{"compound": "AgS2", "space_group": "P2/c, No. 13", "system": "neutral Va_S center (site 2 of 2), sulfur-rich, 24 atoms/cell", "method": "DFT-LDA", "remark": "doubtful: it includes the strain energy of another functional's geometry", "formation energy [eV]": 1.8}
{"compound": "VPt3", "space_group": "P63/mmc", "system": "(0001) surface, 6.7 Å film", "method": "GGA-PBEsol", "surface energy [J/m2]": 1.9}
{"compound": "ScCoFeGe2", "space_group": "I-4m2", "system": "(100) surface, 7.7 Å film", "method": "GGA-PBEsol", "remark": "doubtful", "density of states within about 0.2 eV of the Fermi level [states/eV per atom]": 0.849, "spin polarisation near the Fermi level [%]": 13.33, "largest spin moment on one atom [μB]": 2.111}
{"compound": "Ge5C3", "space_group": "I-42m", "method": "TASK", "hole mass (harmonic mean over directions) [m_e]": 0.230}
{"compound": "CaGeSeO6", "space_group": "P312", "system": "(11-20) surface, 4.9 Å film", "method": "MS0", "theoretical band gap [eV]": 3.3}
{"compound": "ordered PbS0.5Te0.5(11-20)", "space_group": "R3m, No. 160", "system": "8.5 Å thick film", "method": "DFT-LDA", "surface energy [J/m2]": 0.4}
{"compound": "zircon-type YVO4", "system": "Ta_V center, 1 out of 6", "method": "r²SCAN-L", "theoretical widest gap near the Fermi level [eV]": 3.127, "theoretical gap between filled and empty levels [eV]": 3.127, "measured": "undoped YVO4 (I41/amd): band gap 3.7 eV (host lattice of activated phosphor)"}
{"compound": "InGa5S6", "space_group": "P3m1", "system": "Sn substituting for In, 1 in 4", "method": "DFT-LDA", "theoretical gap between filled and empty levels [eV]": 0.000}
{"compound": "ordered Sc2CS0.5Se0.5(11-20)", "space_group": "P-6m2, No. 187", "system": "6.9 Å thick film", "method": "HSE", "electron affinity [eV]": 2.9}
{"compound": "Ba4As", "space_group": "R-3m", "system": "La substituting for Ba (12-fold site), 1 in 28", "method": "HSE", "density of states within about 0.4 eV of the Fermi level [states/eV per atom]": 0.922}
{"compound": "ZrS3", "space_group": "P21/m, No. 11", "system": "Ni_Zr center, 1 out of 8", "method": "HSE", "remark": "doubtful", "theoretical widest gap near the Fermi level [eV]": 0.929, "measured": "undoped ZrS3 (ZrSe3 type, P21/m): optical gap 2.08 eV (single crystal, indirect exciton gap, E perpendicular to b, optical absorption)"}
{"compound": "Ta5Sb4", "space_group": "I4/m, No. 87", "system": "neutral Va_Ta center (13-fold site), antimony-rich, 27 atoms/cell", "method": "HSE", "remark": "doubtful: it includes the strain energy of another functional's geometry", "formation energy [eV]": 1.7}
{"compound": "SrNiSi3(100)", "space_group": "I4mm, No. 107", "system": "6.2 Å thick film", "method": "GGA-PBEsol", "remark": "doubtful", "density of states within about 0.2 eV of the Fermi level [states/eV per atom]": 0.596}
{"compound": "Ag6SbAsO8", "space_group": "P23, No. 195", "method": "LAK", "volume [Å³/atom]": 16}
{"compound": "Mg4YPt5", "space_group": "P4/mmm, No. 123", "system": "neutral Va_Pt center (site 1 of 3), 40-atom supercell", "method": "GGA-PBEsol", "density of states within about 0.4 eV of the Fermi level [states/eV per atom]": 0.327}
{"compound": "Na2TlFeO4", "space_group": "P2/m, No. 10", "system": "Sn_Tl center, 1 out of 4", "method": "r²SCAN0", "remark": "doubtful: the run may have ended in a false, metastable or unconverged electronic or spin state", "theoretical widest gap near the Fermi level [eV]": 2.928, "theoretical gap between filled and empty levels [eV]": 0.000, "net spin moment of the cell [μB]": 0.000, "largest spin moment on one atom [μB]": 4.182}
{"compound": "NbSe2", "space_group": "P63/mmc, No. 194", "system": "Pd_Nb center (site 2 of 2), 1 out of 16", "method": "rev-vdW-DF2", "remark": "doubtful: the cells may differ in a second way, such as a distortion that only some of them made, so their differences needn't come from the stated change", "density of states within about 0.4 eV of the Fermi level [states/eV per atom]": 0.519}
{"compound": "Y5AgIn4(110)", "space_group": "P4/mmm, No. 123", "system": "10.0 Å thick film", "method": "BLYP", "work function [eV]": 2.6}
{"compound": "Co7PdMn4Ga4", "space_group": "Fd-3m, No. 227", "system": "dopants on mutually distant sites", "method": "r²SCAN-L", "remark": "doubtful: it includes the strain energy of another functional's geometry", "interaction energy of the pair (negative for attraction) [eV]": 0.303}
{"compound": "Pt5Pd3", "space_group": "R-3m", "system": "Cu substituting for Pd, 1 in 12", "method": "GGA-PBEsol", "lattice constant a [Å]": 5.496, "lattice constant c [Å]": 13.51, "mean distance from the doped site to its 12 nearest neighbours [Å]": 2.722, "change in volume per atom [%]": -0.533}
{"compound": "Cd3SSeTe(100)", "space_group": "Imm2, No. 44", "system": "6.5 Å thick film", "method": "WC", "electron affinity [eV]": 4.2}
{"compound": "Nb5In", "space_group": "P4/mmm", "system": "(101) surface, 9.6 Å film", "method": "r²SCAN", "surface energy [J/m2]": 2.2}
{"compound": "Cu2NiAsS4(100)", "space_group": "I-42m, No. 121", "system": "13.0 Å thick film", "method": "vdW-DF-C09", "remark": "doubtful: it includes the strain energy of another functional's geometry", "surface energy [J/m2]": 0.8}
{"compound": "Zr2CuZn6", "space_group": "P-3m1", "method": "BEEF-vdW", "density of states within about 0.2 eV of the Fermi level [states/eV per atom]": 0.567}